DFT results

Compound; System; Functional; Remark; Intrinsic coercive field from the path's steepest slope (forward) [MV/cm]; Intrinsic coercive field from the path's steepest slope (backward) [MV/cm]
Pca2₁ ZrO2 with Y on 3.12% and V on 3.12% of the cation sites; zero external stress, single Zr30YVO64 SQS cell, concerted ferroelectric switching via tetragonal geometry; r2SCAN meta-GGA; "the same calculation in r2SCAN+rVV10 missed its lab check; real films switch at far lower fields"; 7.7; 7.5
polar orthorhombic (Pca21) Hf0.25Zr0.75O2 with Sc on 12.5% of the cation sites and compensating vacancies on 3.12% of the O sites; stress-free, one quasi-random Zr21Hf7Sc4O62 cell, uniform polarization reversal through the tetragonal structure; GGA-PBEsol; "the same calculation in r2SCAN+rVV10 missed its lab check; probably an upper bound; real films switch at far lower fields"; 5.6; 4.7
N-doped Pca2₁ ZrO2 with N substituting on 3.12% of the anion sublattice and compensating O vacancies on 1.56% of O sites; Zr32O61N2 supercell of a (111) film at +2% biaxial strain, uniform switching path through the tetragonal structure; GGA-PBEsol; "the same calculation in r2SCAN+rVV10 missed its lab check; probably an upper bound; the tetragonal structure is distorted; real films switch at far lower fields"; 7.1; 5.1
wurtzite Al0.75Sc0.25N with Ca on 4.17% of the cation sites and Si on 4.17% of the cation sites; stress-free, one quasi-random Al32Sc12Si2Ca2N48 cell, uniform polarization reversal through the layered hexagonal structure; DFT-LDA; "the same calculation in r2SCAN+rVV10 missed its lab check; real films switch at far lower fields"; 14.9; 12.9